a mean-field microkinetic model on r2SCAN+rVV10//rev-vdW-DF2 (worse than guessing on published processes) predicts that a two-step thermal ALD recipe for Ru on Ru(0001) (Ru(CH3)Cp(CO)2 → N2H4) (doses: 10 Pa for 2 s then 100 Pa for 10 s, with 5 s purges) (remark: this model missed its lab check; the model has no sink for the precursor's carbon, so any that stays limits growth; no growth of Ru, with solid C favoured; that may be false, as this functional puts deposition too far uphill) has a net Ru growth per cycle (100 °C) of 0.00 atoms/nm², a net Ru growth per cycle (200 °C) of 0.00 atoms/nm², a net Ru growth per cycle (300 °C) of 0.00 atoms/nm² and a net Ru growth per cycle (400 °C) of 0.00 atoms/nm².